Computed values

r2SCAN+rVV10 run on cubic Cs₂LaGaCl₆ (Fm3̄m, #225) finished: energy above hull = 117 meV/atom, cohesive energy = 3.88 eV/atom, density = 3.24 g/cm³
r2SCAN+U+rVV10 run on triclinic Tl₂MnI₅ (P1, #1) finished: net spin moment (with spin-orbit coupling) = 4.48 μB per formula unit
r2SCAN shifted to the HSE06 gap run on tetragonal CmMnPO (P4/nmm, #129) finished: calculated onset above band gap = 0.20 eV, onset of direct absorption at 10 per μm = 2.28 eV, direct absorption at 589 nm = 8.1 per μm, efficiency of an ideal solar cell 0.5 μm thick by direct absorption = 24.4 %
r2SCAN run on hexagonal Bi₂V₃S₆ (P6₃/mcm, #193) finished: bulk modulus = 56 GPa